Calculated properties

Calculations on a defect pair of an In substitutional and a Se substitutional in diamond cubic elemental silicon in Fd-3m (total magnetic moment 0 μB for q = +1 and 1 μB for q = 0) with DFT-HSE06 yield a ΔQ in the one-dimensional configuration coordinate diagram (+1/0) of 1.30 amu^½ Å and a max. atomic displacement, +1/0 of 0.09 angstrom.
Calculations on a N interstitial in 2H-aluminium nitride (total magnetic moment 1 μB for q = -2 and 0 μB for q = -3) with HISS (remark: one charge is never the lowest (negative U)) yield a ΔQ in the one-dimensional configuration coordinate diagram (-2/-3) of 2.12 amu^½ Å and a max. atomic displacement, -2/-3 of 0.34 angstrom.
Calculations on a C atom occupying an O lattice site in α-aluminium oxide in R-3c (total magnetic moment 0 μB for q = +4 and 1 μB for q = +3) with HISS (remark: it has rearranged away from the named sites; the same atoms are lower as another defect; an unsure charge correction) yield a ΔQ in the one-dimensional configuration coordinate diagram (+4/+3) of 1.97 amu^½ Å and a max. atomic displacement, +4/+3 of 0.28 angstrom.
With DFT-HSE06, we obtain for H at an interstitial site in cuprite (dicopper oxide) (spin state with total moment 1 μB for defect charge 0 and 0 μB for defect charge -1, metastable form of the defect at charge 0) a ΔQ in the one-dimensional configuration coordinate diagram (0/-1) of 6.93 amu^½ Å and a max. atomic displacement, 0/-1 of 0.84 angstrom.
With DFT-HSE06, we obtain for a Cu atom occupying a Si lattice site in orthorhombic disilicon dinitride oxide in Cmc2_1 (total magnetic moment 3 μB for q = 0 and 2 μB for q = -1) a ΔQ in the one-dimensional configuration coordinate diagram (0/-1) of 1.27 amu^½ Å and a max. atomic displacement, 0/-1 of 0.13 angstrom.
With HISS, we obtain for a germanium divacancy in zincblende Si0.5Ge0.5 (chemically ordered alloy, total spin moment of 0 μ_B in the 0 charge state and 1 μ_B in the -1 charge state) (remark: the same atoms are lower as another defect; the spin is unsure; may be a broken-symmetry spin state) a ΔQ in the one-dimensional configuration coordinate diagram (0/-1) of 2.49 amu^½ Å and a max. atomic displacement, 0/-1 of 0.33 angstrom.
With DFT-r2SCAN, we obtain for a defect pair of a Ge atom occupying a Si lattice site and a P atom occupying a Si lattice site in beta-trisilicon tetranitride (spin state with total moment 1 μB for defect charge 0 and 0 μB for defect charge -1, metastable form of the defect at charge -1) (remark: one charge is never the lowest (negative U)) a ΔQ in the one-dimensional configuration coordinate diagram (0/-1) of 3.21 amu^½ Å and a max. atomic displacement, 0/-1 of 0.56 angstrom.
With DFT-HSE06, we obtain for an Os atom occupying a Ti lattice site in rutile titanium(IV) oxide (total magnetic moment 3 μB for q = +1 and 2 μB for q = 0) (remark: depends on the cell's size) a ΔQ in the one-dimensional configuration coordinate diagram (+1/0) of 2.39 amu^½ Å and a max. atomic displacement, +1/0 of 0.13 angstrom.
With DFT-r2SCAN, we obtain for a C atom occupying an O lattice site in ferroelectric orthorhombic hafnium dioxide (at the O site with 4 Hf neighbors (average distance 2.18 Å), spin moment 0 μB in the +6 charge state and 1 μB in the +5 charge state, with the +5 charge state in a metastable structure) (remark: it has rearranged away from the named sites; one charge is never the lowest (negative U); an unsure charge correction; a lower structure may be missing) a ΔQ in the one-dimensional configuration coordinate diagram (+6/+5) of 2.95 amu^½ Å and a max. atomic displacement, +6/+5 of 0.28 angstrom.
Calculations on Sn on La's site in hexagonal La2O3 in P-3m1 (net spin 1 μB at charge 0 and 0 μB at charge -1) with DD-r²SCAN (remark: one charge is never the lowest (negative U)) yield a ΔQ in the one-dimensional configuration coordinate diagram (0/-1) of 2.84 amu^½ Å and a max. atomic displacement, 0/-1 of 0.18 angstrom.
With DFT-HSE06, we obtain for Be on Ga's site next to Ca on Ga's site in wurtzite GaN in P63mc (net spin 1 μB at charge +1 and 0 μB at charge 0) a ΔQ in the one-dimensional configuration coordinate diagram (+1/0) of 1.97 amu^½ Å and a max. atomic displacement, +1/0 of 0.16 angstrom.
Calculations on a Zn atom occupying a Sn lattice site in rutile tin(IV) oxide in P4_2/mnm (total magnetic moment 1 μB for q = -1 and 0 μB for q = -2) with HISS yield a ΔQ in the one-dimensional configuration coordinate diagram (-1/-2) of 3.41 amu^½ Å and a max. atomic displacement, -1/-2 of 0.18 angstrom.
With DFT-HSE06, we obtain for H_i near the interface between amorphous Al2O3 and β-Ga2O3(-201) (5.0 Å into the β-Ga2O3 from interface 2, bonded to 1 O at charge +1, bonded to 2 Ga at charge -1) (remark: one site in one model; one charge is only metastable; this method missed its lab check; includes rebonding) a ΔQ = (Σ mi ΔR_i²)^½ between charge states +1 and -1 of 6.1 amu^½ Å.
Calculations on a defect pair of a F atom occupying an O lattice site and a S atom occupying an O lattice site in α-quartz silicon(IV) oxide (spin state with total moment 1 μB for defect charge 0 and 0 μB for defect charge -1, metastable form of the defect at charge -1) with DFT-r2SCAN (remark: one charge is never the lowest (negative U)) yield a ΔQ in the one-dimensional configuration coordinate diagram (0/-1) of 8.11 amu^½ Å and a max. atomic displacement, 0/-1 of 0.62 angstrom.
With DFT-HSE06, we obtain for interstitial H close to the interface of Al2O3 on the In-terminated (001) surface of InP (0.7 Å into the amorphous Al2O3 from interface 2, the lower cation-terminated (001) face of InP against Al2O3, bonded to 1 O at charge +1, bonded to 1 In at charge -1) (remark: one site in one model; a metastable level; the H stays a proton, with its electrons on the stack's own atoms; this method missed its lab check; includes rebonding) a ΔQ = (Σ mi ΔR_i²)^½ between charge states 0 and -1 of 19.5 amu^½ Å.
Calculations on a defect pair of a Ga atom occupying a Si lattice site and a vacancy on the Si sublattice in 4H-carborundum (at two h-type Si lattice sites, spin moment 1 μB in the 0 charge state and 2 μB in the -1 charge state, the -1 state being metastable rather than the lowest-energy form) with HISS (remark: the same atoms are lower as another defect; may be a broken-symmetry spin state; the spin is unsure; the pair isn't bound at some charges) yield a ΔQ in the one-dimensional configuration coordinate diagram (0/-1) of 0.98 amu^½ Å and a max. atomic displacement, 0/-1 of 0.17 angstrom.
With DFT-HSE06, we obtain for a near-interface Ga vacancy, SiO2 on the polar faces of GaN (5.9 Å inside GaN from its Ga-polar (0001) interface with SiO2 (interface 1), bonded to 4 N) (remark: one site in one model; the defect moves or rebonds away from this site; this method missed its lab check; includes rebonding) a ΔQ = (Σ mi ΔR_i²)^½ between charge states +2 and 0 of 11.7 amu^½ Å.
With DFT-HSE06, we obtain for a Fe atom occupying an Al lattice site in rhombohedral perovskite lanthanum aluminum oxide (total magnetic moment 3 μB for q = +2 and 2 μB for q = +1) (remark: the spin is unsure) a ΔQ in the one-dimensional configuration coordinate diagram (+2/+1) of 1.66 amu^½ Å and a max. atomic displacement, +2/+1 of 0.07 angstrom.
With HISS, we obtain for a defect pair of a Li atom occupying a Ga lattice site and H at an interstitial site in β-gallia in C2/m (Ga site with O coordination number 4 and average bond distance 1.84 Å, supercell moment 2 μB for charge +1, 1 μB for charge 0) a ΔQ in the one-dimensional configuration coordinate diagram (+1/0) of 2.45 amu^½ Å and a max. atomic displacement, +1/0 of 0.19 angstrom.
Calculations on interstitial N in monoclinic ZrO2 in P21/c (net spin 0 μB at charge +1 and 1 μB at charge 0, in a metastable form at charge +1) with HISS (remark: one charge is never the lowest (negative U)) yield a ΔQ in the one-dimensional configuration coordinate diagram (+1/0) of 6.54 amu^½ Å and a max. atomic displacement, +1/0 of 0.98 angstrom.
With DFT-HSE06, we obtain for a vacancy on the Ga sublattice in zincblende gallium monophosphide in F-43m (total magnetic moment 2 μB for q = -1 and 1 μB for q = -2) a ΔQ in the one-dimensional configuration coordinate diagram (-1/-2) of 2.63 amu^½ Å and a max. atomic displacement, -1/-2 of 0.22 angstrom.
With DFT-HSE06, we obtain for P on Si's site in ZrSiO4 in I41/amd (net spin 0 μB at charge +1 and 1 μB at charge 0) (remark: one charge is never the lowest (negative U)) a ΔQ in the one-dimensional configuration coordinate diagram (+1/0) of 1.27 amu^½ Å and a max. atomic displacement, +1/0 of 0.09 angstrom.
With HSE06+D3(BJ), we obtain for H_i near the a-HfO2/1L-WSe2 interface (host a-HfO2, depth from interface 1: 5.3 Å, bonded neighbors: 1 O at q = +1, 3 Hf at q = -1) (remark: one site in one model; its depth differs with its charge; this method missed its lab check; includes rebonding) a ΔQ = (Σ mi ΔR_i²)^½ between charge states +1 and -1 of 14.3 amu^½ Å.
Calculations on a defect pair of a F atom occupying an O lattice site and a vacancy on the In sublattice in bixbyite indium sesquioxide in Ia-3 (In site with O coordination number 6 and average bond distance 2.19 Å, supercell moment 2 μB for charge +2, 1 μB for charge +1) with DFT-r2SCAN (remark: the same atoms are lower as another defect; one charge would lose its carrier to a band) yield a ΔQ in the one-dimensional configuration coordinate diagram (+2/+1) of 2.03 amu^½ Å and a max. atomic displacement, +2/+1 of 0.11 angstrom.
With DFT-HSE06, we obtain for N_O near the a-Al2O3/a-In3GaZn2O8 interface (d = 0.1 Å from interface 1 into a-In3GaZn2O8, first shell 1 Al / 1 Ga / 1 In) (remark: one site in one model; a metastable level; the glass itself may hold the carrier; not converged with the cell's size; this method missed its lab check; includes rebonding) a ΔQ = (Σ mi ΔR_i²)^½ between charge states +1 and 0 of 14.5 amu^½ Å.
With DFT-HSE06, we obtain for an O interstitial near the Al2SiO5/GaN(0001) interface (interface 2: N-polar GaN (000-1) vs. amorphous Al2SiO5, site 1.3 Å inside the Al2SiO5, bonded to 2 Al + 1 Si when charged +2, to 3 Al when charged -2) (remark: one site in one model; a metastable level; the defect moves or rebonds away from this site; its depth differs with its charge; this method missed its lab check; includes rebonding) a ΔQ = (Σ mi ΔR_i²)^½ between charge states 0 and -1 of 18.6 amu^½ Å.
With HISS, we obtain for a defect pair of a Ga-on-As antisite defect and a vacancy on the As sublattice in zincblende gallium monoarsenide (spin state with total moment 1 μB for defect charge -2 and 0 μB for defect charge -3, metastable form of the defect at charge -2) (remark: one charge is never the lowest (negative U); the same atoms are lower as another defect) a ΔQ in the one-dimensional configuration coordinate diagram (-2/-3) of 2.82 amu^½ Å and a max. atomic displacement, -2/-3 of 0.15 angstrom.
Calculations on a S substitutional in cubic carbon in Fd-3m (total magnetic moment 0 μB for q = +2 and 1 μB for q = +1) with DD-r²SCAN yield a ΔQ in the one-dimensional configuration coordinate diagram (+2/+1) of 0.94 amu^½ Å and a max. atomic displacement, +2/+1 of 0.15 angstrom.
With DFT-r2SCAN, we obtain for a vacancy on the Ge sublattice in α-quartz germanium oxide in P3_121 (total magnetic moment 1 μB for q = -3 and 0 μB for q = -4) (remark: one charge is never the lowest (negative U); an unsure charge correction) a ΔQ in the one-dimensional configuration coordinate diagram (-3/-4) of 9.74 amu^½ Å and a max. atomic displacement, -3/-4 of 0.76 angstrom.
Calculations on H at an interstitial site in cubic magnesium monoxide in Fm-3m (total magnetic moment 1 μB for q = 0 and 0 μB for q = -1) with DFT-HSE06 (remark: one charge is never the lowest (negative U)) yield a ΔQ in the one-dimensional configuration coordinate diagram (0/-1) of 1.80 amu^½ Å and a max. atomic displacement, 0/-1 of 0.16 angstrom.
Calculations on a defect pair of a Mg atom occupying a Zn lattice site and F at an interstitial site in monoclinic indium gallium zinc oxide in P2/m (ordered cation arrangement, net magnetization 2 μB (q = +1), 1 μB (q = 0), local-minimum rather than ground-state structure for q = 0) with DFT-r2SCAN (remark: the same atoms are lower as another defect; the spin is unsure; one charge would lose its carrier to a band) yield a ΔQ in the one-dimensional configuration coordinate diagram (+1/0) of 3.95 amu^½ Å and a max. atomic displacement, +1/0 of 0.36 angstrom.
With DD-r²SCAN, we obtain for a vanadium atom occupying a B lattice site in c-boron nitride (total magnetic moment 1 μB for q = +1 and 2 μB for q = 0) a ΔQ in the one-dimensional configuration coordinate diagram (+1/0) of 0.54 amu^½ Å and a max. atomic displacement, +1/0 of 0.05 angstrom.